Calculated properties

transition-state theory on HSE06-D3(BJ)//r²SCAN+rVV10 run on hydroxylated (-111) surface of monoclinic HfO2 with terminal and bridging OH coverages of 2.3 and 2.3 nm⁻², respectively, reaction [C6H6N]* + MoCl5 → Cl* + [C6H6N]MoCl4 at a full inhibitor layer of aniline (bound by aniline + OH* → C6H6N* + H2O; 4.6 per nm²), surface cell area 1.31 nm², p = 10 Pa (remark: not checked against measurements; a higher saddle may lie on the way; an unconfirmed saddle; with estimated vibrations) finished: Arrhenius activation energy referenced to the adsorbed state at 400 °C = 2.62 eV, log10[k(400 °C)/s⁻¹] for the adsorbed precursor state reacting = -7.6, common logarithm of the rate coefficient for the reverse process (per second) at 400 °C = -13.9, lg of the reactive collision probability at the surface at 400 °C = -20.3
transition-state theory on r²SCAN+rVV10 run on TiN (100), bare, reaction Mo(cht)(CO)3 → C10H7MoO3* + H* (by C-H scission, on the surface's metal atoms; Mo(cht)(CO)3 = tricarbonyl(cycloheptatriene)molybdenum) at a full inhibitor layer of 3-hexyne (bound by hexyne → C6H9* + ½ H2; 2.8 per nm²), less one molecule per cell,, surface cell area 1.78 nm², p = 10 Pa (remark: not checked against measurements; from a constrained structure, not a true saddle; its electronic state is in doubt; other bonds change too; with estimated vibrations) finished: Arrhenius activation energy referenced to the adsorbed state at 250 °C = 1.57 eV, log10 of the prefactor of the reaction from the adsorbed state in s⁻¹ at 250 °C = 13.1, log10[k(250 °C)/s⁻¹] for the adsorbed precursor state reacting = -2.0